Q: What does LDA give for hexagonal Hf3Cu4Si2 in No. 189?
A: The density of states N(E) averaged over approximately E_F ± 0.2 eV is 0.335 states/eV per atom.

Q: What does r2SCAN+SOC give for hexagonal Ti5In in No. 189?
A: The density of states N(E) averaged over approximately E_F ± 0.2 eV is 0.822 states/eV per atom.

Task: estimate the GGA-PBEsol result for the rhombohedral Fe4CoGa2 (0001) surface in No. 166 (slab thickness = 11.6 Å).
Answer: density of states N(E) averaged over approximately E_F ± 0.2 eV 0.899 states/eV per atom, spin polarization near the Fermi level -29.22 % and maximum local spin moment 2.678 μ_B

Task: estimate the HISS result for the tetragonal ZrNb2N (101) surface in No. 129 (slab thickness = 9.4 Å).
Answer: density of states N(E) averaged over approximately E_F ± 0.2 eV 0.565 states/eV per atom

Task: estimate the HSE12s result for the tetragonal TaMoN (110) surface in No. 129 (slab thickness = 6.5 Å).
Answer: density of states N(E) averaged over approximately E_F ± 0.2 eV 0.366 states/eV per atom

Q: What does HSEsol give for a (101) surface slab of Pd4Si (ca. 9 Å thick, outermost palladium exchanged for gold)?
A: The density of states N(E) averaged over approximately E_F ± 0.2 eV is 0.276 states/eV per atom.

Q: What does GGA-PBEsol give for the (001) surface of TaV2N in C2/m (8.4 Å film)?
A: The density of states N(E) averaged over approximately E_F ± 0.2 eV is 0.793 states/eV per atom and the spin polarization near the Fermi level is -8.31 %.

Task: estimate the GGA-PBEsol result for tetragonal Sn2HgS3 in No. 139.
Answer: density of states N(E) averaged over approximately E_F ± 0.2 eV 0.288 states/eV per atom

Task: estimate the LDA result for the hexagonal Rh3Pt (0001) surface in No. 194 (slab thickness = 8.8 Å).
Answer: density of states N(E) averaged over approximately E_F ± 0.2 eV 2.105 states/eV per atom

Q: What does MGGAC give for the rhombohedral NiCuSn6 (11-20) surface in No. 148 (slab thickness = 9.3 Å) (remark: doubtful)?
A: The density of states N(E) averaged over approximately E_F ± 0.2 eV is 0.298 states/eV per atom.

Q: What does r²SCAN give for the rhombohedral PtPdNi2 (11-20) surface in No. 166 (slab thickness = 4.0 Å)?
A: The density of states N(E) averaged over approximately E_F ± 0.2 eV is 0.944 states/eV per atom, the spin polarization near the Fermi level is -59.68 % and the maximum local spin moment is 1.020 μ_B.

Q: What does LDA give for the tetragonal CaCu8As4 (101) surface in No. 87 (slab thickness = 10.7 Å)?
A: The density of states N(E) averaged over approximately E_F ± 0.2 eV is 0.401 states/eV per atom.

Q: What does optB88-vdW give for the (110) surface of Ti5NiGa4 in P4/mmm (7.8 Å film) (remark: doubtful)?
A: The density of states N(E) averaged over approximately E_F ± 0.2 eV is 1.085 states/eV per atom.

Task: estimate the HSE result for the 9R lithium (0001) surface in No. 166 (slab thickness = 14.9 Å).
Answer: density of states N(E) averaged over approximately E_F ± 0.2 eV 0.429 states/eV per atom

Q: What does r2SCAN+D3(BJ) give for the monoclinic Ca2W2N5 (001) surface in No. 12 (slab thickness = 11.4 Å)?
A: The density of states N(E) averaged over approximately E_F ± 0.2 eV is 0.247 states/eV per atom.

Q: What does HSE give for the (010) surface of La2Ni2Ga in C2/c (11.0 Å film)?
A: The density of states N(E) averaged over approximately E_F ± 0.2 eV is 0.606 states/eV per atom.

Q: What does SOGGA give for a (101) film of Rh5Zn (about 10 Å thick ({331} on the underlying cubic axes))?
A: The density of states N(E) averaged over approximately E_F ± 0.2 eV is 1.353 states/eV per atom.

Q: What does r²SCAN give for the (11-20) surface of alpha-CTa2 in P-3m1 (4.6 Å film)?
A: The density of states N(E) averaged over approximately E_F ± 0.2 eV is 0.733 states/eV per atom.

Q: What does SCAN+rVV10 give for the tetragonal AuAg2S2 (101) surface in No. 139 (slab thickness = 3.6 Å)?
A: The density of states N(E) averaged over approximately E_F ± 0.2 eV is 0.275 states/eV per atom.

Q: What does r2SCAN+D4 give for orthorhombic SrZn2Al5 in No. 71?
A: The density of states N(E) averaged over approximately E_F ± 0.2 eV is 0.228 states/eV per atom.

Task: estimate the GGA-PBEsol result for tetragonal SrPdCuAsSb in No. 129.
Answer: density of states N(E) averaged over approximately E_F ± 0.2 eV 0.393 states/eV per atom

Q: What does HISS give for the orthorhombic LaZnAl (110) surface in No. 62 (slab thickness = 7.9 Å)?
A: The density of states N(E) averaged over approximately E_F ± 0.2 eV is 0.495 states/eV per atom.

Q: What does GGA-PBEsol give for the monoclinic In5S7 (110) surface in No. 12 (slab thickness = 3.6 Å)?
A: The density of states N(E) averaged over approximately E_F ± 0.2 eV is 0.385 states/eV per atom.

Task: estimate the MGGAC result for a (100) surface slab of AuAg4In (~13 Å thick, indexed on the ordered crystal's axes).
Answer: density of states N(E) averaged over approximately E_F ± 0.2 eV 0.273 states/eV per atom

Q: What does LDA give for a (110) surface slab of CaYIr (ca. 7 Å thick, outermost calcium exchanged for lanthanum)?
A: The density of states N(E) averaged over approximately E_F ± 0.2 eV is 1.159 states/eV per atom.

Q: What does r²SCAN give for a (11-20)-oriented surface of trigonal diiron silicide (Fe2Si) in No. 164 (slab thickness = 5.8 Å)?
A: The density of states N(E) averaged over approximately E_F ± 0.2 eV is 0.745 states/eV per atom, the spin polarization near the Fermi level is -36.63 % and the maximum local spin moment is 2.758 μ_B.

Q: What does r²SCAN give for the hexagonal MgPdGa (10-10) surface in No. 189 (slab thickness = 8.5 Å)?
A: The density of states N(E) averaged over approximately E_F ± 0.2 eV is 0.363 states/eV per atom.

Q: What does GGA-PBEsol give for CrB-type tungsten monoboride?
A: The density of states N(E) averaged over approximately E_F ± 0.2 eV is 0.400 states/eV per atom and the Fermi velocity averaged over the Fermi surface is 6.576 10⁵ m/s.

Task: estimate the r²SCAN result for the trigonal Y2Pt4InAl (10-10) surface in No. 164 (slab thickness = 3.8 Å) (remark: doubtful).
Answer: density of states N(E) averaged over approximately E_F ± 0.2 eV 0.584 states/eV per atom

Q: What does GGA-PBEsol give for the trigonal Pd2AuAgSn4 (10-10) surface in No. 164 (slab thickness = 10.8 Å)?
A: The density of states N(E) averaged over approximately E_F ± 0.2 eV is 0.475 states/eV per atom.

Task: estimate the GGA-PBEsol result for tetragonal CaBi in No. 123.
Answer: density of states N(E) averaged over approximately E_F ± 0.2 eV 0.405 states/eV per atom and Fermi velocity averaged over the Fermi surface 10.01 10⁵ m/s

Q: What does GGA-PBEsol give for the tetragonal Pt4Pd5Ge4 (101) surface in No. 87 (slab thickness = 7.4 Å)?
A: The density of states N(E) averaged over approximately E_F ± 0.2 eV is 0.461 states/eV per atom.